hybrid DFT (HSE06) run on YSc3O6 (Ia-3, No. 206), carriers: electrons finished: effective mass m* of electrons along the axis of smallest mass from the HSE06 hybrid functional = 1.06 m0, HSE06 electron effective mass along the heaviest direction = 1.06 m0, assured HSE06 electron DOS effective mass = 1.04 m0, HSE06 Fermi surface complexity factor for electrons = 1, assured HSE06 conduction-band complexity factor = 1, min[E_CB2(k) − E_CB1(k)] for k near the CBM (HSE06) = 0.60 eV
hybrid DFT (HSE06) run on Cs6Cr2O7 (P21/c), carriers: electrons (remark: without spin-orbit coupling) finished: effective mass m* of electrons along the axis of smallest mass from the HSE06 hybrid functional = 0.53 m0, HSE06 electron effective mass along the heaviest direction = 0.80 m0, assured HSE06 electron DOS effective mass = 0.60 m0, HSE06 Fermi surface complexity factor for electrons = 0.9, assured HSE06 conduction-band complexity factor = 0.9, min[E_CB2(k) − E_CB1(k)] for k near the CBM (HSE06) = 0.19 eV
hybrid DFT (HSE06) run on Ga2GeTe (I-42d), carriers: electrons finished: effective mass m* of electrons along the axis of smallest mass from the HSE06 hybrid functional = 0.06 m0, HSE06 electron effective mass along the heaviest direction = 0.06 m0, m*_DOS,e (HSE06) = 0.06 m0, assured HSE06 electron DOS effective mass = 0.06 m0, HSE06 Fermi surface complexity factor for electrons = 0.9, assured HSE06 conduction-band complexity factor = 0.9
hybrid DFT (HSE06) run on ordered Ga0.75Al0.25P (I-42m, No. 121), carriers: electrons finished: effective mass m* of electrons along the axis of smallest mass from the HSE06 hybrid functional = 0.36 m0, HSE06 electron effective mass along the heaviest direction = 0.42 m0, assured HSE06 electron DOS effective mass = 0.68 m0, HSE06 Fermi surface complexity factor for electrons = 6, assured HSE06 conduction-band complexity factor = 2.5, min[E_CB2(k) − E_CB1(k)] for k near the CBM (HSE06) = 0.00 eV
hybrid DFT (HSE06) run on Ba2MgUO6 (Fm-3m) (remark: or more) finished: effective mass m* of electrons along the axis of smallest mass from the HSE06 hybrid functional = 50 m0, HSE06 electron effective mass along the heaviest direction = 50 m0
hybrid DFT (HSE06) run on defect chalcopyrite zinc aluminum telluride, carriers: electrons finished: effective mass m* of electrons along the axis of smallest mass from the HSE06 hybrid functional = 0.28 m0, HSE06 electron effective mass along the heaviest direction = 0.32 m0, assured HSE06 electron DOS effective mass = 0.33 m0, HSE06 Fermi surface complexity factor for electrons = 3.4, assured HSE06 conduction-band complexity factor = 1.1, min[E_CB2(k) − E_CB1(k)] for k near the CBM (HSE06) = 0.21 eV